Computed values

We ran r2SCAN+rVV10 with HSE06 band edges on S on Te's site in trigonal Te (space group P3121) (with the pure elements as reservoirs) (remark: an unsure finite-size correction; not checked against measurements) and found that its formation energy with Fermi level in mid gap is 0.23 eV and its most stable charge with Fermi level in mid gap is 0.00 e.
When the gas-phase dissociative electron attachment e⁻ + GaMe2(AsH3) → GaMe(AsH3) + CH3⁻ is calculated with r2SCAN-D4//ωB97X-D3(BJ) (remark: not checked against measurements), the thermochemical threshold energy at 0 K is 1.72 eV.
When the band of the bend of GeH bonded to three Ge (6 modes per cell) at the reacting site after the step H2S(g) → SH* + H* (at two bonded surface atoms (bare Ge and bare Ge)) on Ge(110) with adsorbed H covering the rest of the surface (in-plane cell area of 1.4 nm²) is calculated with r2SCAN+rVV10 (remark: the product may have lower forms), the harmonic wavenumber of the band's lowest mode is 559 cm-1 and the harmonic wavenumber of the band's highest mode is 579 cm-1.
We ran ωB97M-V//ωB97X-D3(BJ) on the Br-loss channel forming NbOBr⁻ in DEA to gaseous NbOBr2 (remark: not checked against measurements) and found that its thermochemical threshold energy at 0 K is 2.37 eV.